[mBEEF] KMgTlF4 (I4mm): directionally averaged hole effective mass (harmonic mean) = 1.202 m₀
[GGA-PBEsol] zinc cadmium telluride ZnCdTe₂ (Cm): formation energy per atom = -0.38 eV per atom
[r2SCAN+rVV10] calcium nickel fluoride CaNiF₆ (R3̄), +3% [11̄00] uniaxial strain: V/N = 12.4 Å³ per atom
[HSE06 hybrid DFT] barium zinc gallium silicide BaZn₂GaSi (I4mm): theoretical bandgap = 0.00 eV